DFT results

1. Ru in P6₃/mmc, chlorine-fluorine complex with each atom occupying its own ruthenium vacancy in an off-centre position, 96 sites, Cl–F distance 4.37 Å, site-to-site distance 4.27 Å, zero shared host neighbours, Cl 3-fold and F 3-fold coordinated by Ru: RPBE on rescaled r2SCAN geometries (remark: the same calculation in r2SCAN missed its lab check on indium's pairs in Cu and Ag; may include binding to the vacancies beside the guests) binding energy (positive if they attract) 0.027 eV